formula  space group  case  theory  remark  result
ScMg$_{2}$  #164  H$_{i}$ center  r²SCAN  -  net cell magnetic moment change ΔM for one added H atom -1.27 μB
Nb$_{3}$Mo$_{3}$Hg  #129  -  r²SCAN  the magnetic order is undecided  net magnetization 0.00 Bohr magnetons per atom
zirconium dibromide  #2  -  r2SCAN+rVV10  -  V/N 27.6 A^3/atom
Y$_{2}$TaO$_{4}$(PO$_{4}$)  #119  -  r²SCAN  -  V/N 13.4 A^3/atom
NaSr$_{3}$LaTi$_{5}$O$_{15}$  #121  -  r2SCAN (on a learned potential's structures, which DFT didn't relax again where its forces were small, with any size correction from that potential's own relaxations)  -  3D migration barrier of interstitial H 0.81 eV
HfTaBi  #129  -  r²SCAN  -  V/N 24.4 A^3/atom
ThAsI  #62  -  HSE  -  computed E$_{g}$ 1.23 eV
Sc2SiTe  R-3m  -  GGA-PBEsol  -  bulk modulus 74 GPa
PdAs$_{3}$  #204  -  GGA-PBEsol  -  shear modulus 38 GPa; tensile modulus 101 GPa
PdThSe$_{2}$  #14  -  r²SCAN  -  density ρ 9.11 g/cm^3; signed distance to the hull of all other phases (positive above) 31 meV atom⁻¹; cohesive energy E$_{c}$ 5.29 eV per atom
TiGeF$_{6}$  #1  -  r2SCAN+rVV10  -  hole self-trapping energy 1.55 eV; hole polaron level depth (ε$_{pol}$ − E$_{VBM}$) 3.25 eV
SiTeCl$_{2}$  #63  -  HSE  -  net magnetization 0.00 Bohr magnetons per atom